Q: What does WC give for Sb substituting for Sn in SnMgO2 (space group P21/m) (1 in 8) (remark: doubtful: the moment doesn't fit the electron count, so bands are partly filled on this k-mesh)?
A: The net spin magnetic moment per cell is 0.554 μB and the largest local magnetic moment (spin contribution) is 0.103 μB.

Task: estimate the DFT-LDA result for O at the N position in willemite-II Si$_3$N$_4$ (1 in 16) (remark: doubtful: it includes the strain energy of another functional's geometry).
Answer: substitution energy 1.01 eV

Task: estimate the GGA-PBEsol result for a neutral O vacancy (site 4 of 8) in ordered Mg$_{0.25}$Zn$_{0.75}$O (space group P3m1) (48-atom cell, from the pure elements).
Answer: energy of formation 5.39 eV

Task: estimate the HSE06@PBE result for Al at the Sn position in HfSnS$_2$Se$_2$ (space group C2) (1 in 5).
Answer: calculated highest occupied to lowest unoccupied eigenvalue gap 1.301 eV, net spin magnetic moment per cell 1 μB and largest local magnetic moment (spin contribution) 0.189 μB

Task: estimate the GGA-PBEsol result for MoAs2 (space group C2/m).
Answer: minimum atomic pair distance r$_{min}$ 2.440 Å

Q: What does rev-vdW-DF2 give for tungstenite (WS$_2$) (space group P6$_3$/mmc)?
A: The a is 3.170 Å and the unit-cell edge length c is 12.40 Å.
As measured, it has a = 3.18 Å (tungstenite).

Task: estimate the RPBE+D3 result for the (100) surface of stishovite (SiO$_2$) (4.2 Å film).
Answer: electron affinity χ 4.06 eV
Measurements on SiO2 (phase not stated) find an electron affinity of 0.9 eV.

Q: What does GGA-PBEsol give for the (11-20) surface of Pb4SnSe4Te (space group R3m) (4.3 Å film)?
A: The electron affinity χ is 3.38 eV.

Q: What does GGA-PBE give for LaSnPb$_2$ (space group P4/mmm)?
A: The ab-plane ρ × λ is 10.88 10⁻¹⁶ Ω m², the ρλ figure of merit for c-axis transport is 10.79 10⁻¹⁶ Ω m², the formation energy referenced to the Pm$\bar{3}$m phases of LaSn$_3$ and LaPb$_3$ is 6.601 meV/atom, the shear modulus (VRH average) is 21.59 GPa, the Young's modulus (Voigt–Reuss–Hill average) is 56.54 GPa and the Poisson's ratio from the Hill-averaged bulk and shear moduli is 0.309.

Task: estimate the MACE-MPA-0 (machine-learned potential) result for Ag$_2$InAlSe$_4$ (space group I$\bar{4}$).
Answer: atomic volume 27.2 A^3/atom

Q: What does GGA-PBEsol give for N at the O position (6-fold site) in tetragonal SrHfO$_3$ (space group I4/mcm) (1 in 18)?
A: The substitution energy is 5.58 eV.

Q: What does revPBE give for Si$_2$Ge$_5$C (space group P$\bar{4}$2m)?
A: The density of states N(E) averaged over approximately E$_F$ ± 0.4 eV is 0.099 states/eV per atom.

Task: estimate the GGA-PBEsol result for BAlN2 (space group P-4m2) (under -1% of biaxial strain in the (001) plane (on the ordered crystal's own axes)).
Answer: a 2.769 Å and unit-cell edge length c 4.163 Å

Q: What does PBE+D3(BJ) give for the (100) surface of NaAg$_2$SbS$_4$ (space group I$\bar{4}$2m) (9.1 Å film)?
A: The ionization energy is 5.27 eV.

Q: What does HSE06 hybrid DFT give for the (11$\bar{2}$0) surface of ordered Ge$_{0.75}$Si$_{0.25}$ (space group P3m1) (9.9 Å film, hydrogen-capped)?
A: The electron affinity χ is 3.12 eV.

Q: What does r2SCAN meta-GGA give for TiSn$_3$S$_4$Te$_3$Se (space group Cm)?
A: The enthalpy of formation is -0.52 eV per atom.

Q: What does r2SCAN meta-GGA give for CuMgO3 (space group R-3)?
A: The a is 4.985 Å and the unit-cell edge length c is 13.54 Å.

Q: What does PET-MAD-S 1.6 (machine-learned potential) give for L12 PtAu$_3$ (space group Pm$\bar{3}$m)?
A: The bulk elastic modulus is 137 GPa.

Q: What does LAK give for the (010) surface of ordered Ga$_{0.2}$Al$_{0.8}$Sb (space group Imm2) (10.9 Å film)?
A: The electron affinity χ is 3.97 eV.

Q: What does vdW-DF-cx give for a neutral Zn vacancy (site 3 of 3) in ordered Mg$_{0.5}$Zn$_{0.5}$O (space group P3m1) (36-atom cell)?
A: The net spin magnetic moment per cell is 1.969 μB and the largest local magnetic moment (spin contribution) is 0.436 μB.

Q: What does GGA-PBEsol give for a neutral Zr vacancy in ZrCuSiAs (space group P4/nmm) (32-atom cell, from the pure elements)?
A: The energy of formation is 4.22 eV.

Q: What does PET-MAD-S 1.6 (machine-learned potential) give for the (001) surface of rutile TiO$_2$ (space group P4$_2$/mnm) (4.4 Å film)?
A: The E$_{surf}$ is 2.26 J/m².
Measurements on TiO2 (rutile, P42/mnm) find a mean surface energy of 2.2 J/m² (anhydrous surface).

Task: estimate the MACE-MPA-0 (machine-learned potential) result for neutral antisite Ge on the Si sublattice (site 3 of 8) in SnGe$_3$Si$_8$ (space group P3m1) (36-atom cell, from the pure elements).
Answer: energy of formation 0.01 eV

Q: What does SevenNet-l3i5 (machine-learned potential) give for neutral antisite P on the Sb sublattice in ordered InSb$_{0.25}$P$_{0.75}$ (space group P$\bar{4}$3m) (32-atom cell, from the pure elements)?
A: The energy of formation is -0.19 eV.